Computed values

According to r2SCAN+rVV10, a bilayer of α-In2Se3-type In2S3 (fourfold side up) on α-In2Se3-type In2S3 (fourfold side down) midway between AbBcA BaCcB and AbBcA CbAaC stacking (sites lettered from the bottom, anions in capitals, doped by two symmetric gates, carriers at 300 K, atoms held fixed) (remark: not checked against measurements) has an electronic free energy relative to AbBcA BaCcB stacking with 3×10¹³ electrons per cm² of 21.13 meV per unit cell.